According to r²SCAN-D4/SMD//B3LYP-D4, the aqueous etching reaction in which HF acts with H3PO4 to split the Si–N bond of Si(NH2)2(OH)-NHSiH3 (a model cluster for Si3N4) (associative mechanism, 3 additional explicit waters, preformed etchant complex at 1 mol/L) (remark: this method missed its lab check) has a G(product complex) − G(separated reactants) at 25 °C of -132.2 kJ/mol.
According to ωB97M-V/SMD//B3LYP-D4, the aqueous cleavage of the Si-Ge bond of SiH(GeH3)F-GeH3 (a cluster model of SiGe) by F⁻ (3 further explicit waters, etchant at 1 mol/L, associative path) (remark: this method missed its lab check) has a G(product complex) − G(separated reactants) at 25 °C of -84.4 kJ/mol.
At the r²SCAN-D4/SMD//B3LYP-D4 level, the aqueous-phase reaction of H2O2 with the hafnium silicate model cluster HfF3–OSi(OH)3 that breaks the Hf–O bond but preserves the O–O bond (microsolvated by 3 extra waters, 1 mol/L etchant, metal binds the entering ligand first) (remark: this method missed its lab check; includes the metal's uptake of water; the metal may hold too few waters; forms with a further bridge, which can be much lower, were left out) shows a G(product complex) − G(separated reactants) at 25 °C of -76.7 kJ/mol.
According to PBE0-D3(BJ)/SMD//B3LYP-D4, the cleavage of the Si–N bond of the silicon nitride cluster model Si(NH2)3-NHSiH3 by HF in aqueous solution (3 additional explicit H₂O, etchant at 1 mol L⁻¹, associative reaction path) (remark: this method missed its lab check) has a G(product complex) − G(separated reactants) at 25 °C of -74.2 kJ/mol.
According to ωB97M-V/SMD//B3LYP-D4, the aqueous reaction SiF3-NHSiH3 + HF2⁻ (Si–N scission, SiN_x cluster model) (3 additional explicit H₂O, etchant at 1 mol L⁻¹, associative reaction path) (remark: this method missed its lab check) has a G(product complex) − G(separated reactants) at 25 °C of -82.4 kJ/mol.
According to ωB97M-V/C-PCM//B3LYP-D4, acidic Si–O hydrolysis (cluster: Si(OSiH3)(OH)2-OSiH3, model for: SiO2, etchant: aq. H3O⁺) (3 additional explicit H₂O, etchant at 1 mol L⁻¹, associative reaction path) (remark: this method missed its lab check; probably too high, as the hydronium must stay beside the bond) has a G(product complex) − G(separated reactants) at 25 °C of 55.7 kJ/mol.
At the DLPNO-CCSD(T)/CBS//B3LYP-D4 plus ωB97M-V/SMD solvation level, Si nitride Si-N bond cleavage by HF + H3O⁺ (SiF3-NH2 cluster, water as solvent) (associative mechanism, 3 additional explicit waters, preformed etchant complex at 1 mol/L) (remark: this method missed its lab check) shows a G(product complex) − G(separated reactants) at 25 °C of -104.7 kJ/mol.
According to ωB97M-V/C-PCM//B3LYP-D4, the aqueous cleavage of the Si-N bond of Si(NH2)3-NHSiH3 (a cluster model of silicon nitride) by HF2⁻ with NH4⁺ (3 further explicit waters, etchant at 1 mol/L, its parts already together, associative path) (remark: this method missed its lab check) has a G(product complex) − G(separated reactants) at 25 °C of -51.0 kJ/mol.